MgAu2Ga (P63/mmc), Al substituting for Ga, 1 in 8 by r²SCAN+D3(BJ)+SOC → mean density of states in a window of roughly ±0.4 eV centred on EF 0.204 states/eV per atom
Hf3Zn3N (Fd-3m), Y substituting for Hf, 1 in 12 by BEEF-vdW (remark: doubtful: the average over energy may be far from the value at the Fermi level itself, and can even change the other way) → mean density of states in a window of roughly ±0.4 eV centred on EF 0.585 states/eV per atom
tetragonal La8IrPt5 (I-4, No. 82), neutral La monovacancy (V(La)) (next to 3 Pt), 28-atom host supercell by DFT (PBEsol) → mean density of states in a window of roughly ±0.4 eV centred on EF 0.750 states/eV per atom
B2 CoGa, substitutional Ir impurity at the Co site (Ir(Co)), 1/16 substitution by DFT (PBEsol) → mean density of states in a window of roughly ±0.4 eV centred on EF 0.592 states/eV per atom, spin polarization P close to the Fermi level 3.76 %, maximum spin magnetic moment on a single atom 0.208 μB
Zr2TaS5Te (Cm) by vdW-DF3-opt1 → mean density of states in a window of roughly ±0.4 eV centred on EF 0.404 states/eV per atom
modified-fluorite RuO2 by r²SCAN+SOC → mean density of states in a window of roughly ±0.4 eV centred on EF 0.514 states/eV per atom
monoclinic Co3Ni7 (C2/m, No. 12), neutral Co monovacancy (V(Co)) (next to 12 Ni), 30-atom host supercell by r2SCAN meta-GGA → mean density of states in a window of roughly ±0.4 eV centred on EF 0.972 states/eV per atom, spin polarization P close to the Fermi level -70.61 %, cell spin magnetic moment 30.49 μB, maximum spin magnetic moment on a single atom 2.067 μB
cubic NbW2Mo (F-43m, No. 216), substitutional Ti impurity at the W site (Ti(W)) (next to 4 Mo and 4 W), 1/16 substitution by DFT (PBEsol) → mean density of states in a window of roughly ±0.4 eV centred on EF 0.519 states/eV per atom